r2SCAN+rVV10 run on zinc blende GaN with Sr on 16.7% of the cation sites and Hf on 16.7% of the cation sites, stress-free, one quasi-random Ga32Sr8Hf8N48 cell finished: effective coordination number of N = 3.4, mean bond length of N = 1.991 Å
r2SCAN+rVV10 run on ZB GaN containing 4.17% beryllium and 4.17% germanium (cation basis), unstressed, disorder represented by a single Ga44Be2Ge2N48 quasirandom cell finished: effective coordination number of N = 4.0, mean bond length of N = 1.933 Å